DFT results

Rb4Au7Sn2 (R-3m), (01-12) surface plane, terminated by Au over 2 Rb; r2SCAN meta-GGA; WF 3.01 eV
Mn2Ni4GaAl (P4/mmm), (100) surface plane, terminated by MnNi2Al over MnNi2Ga; r2SCAN meta-GGA; WF 4.62 eV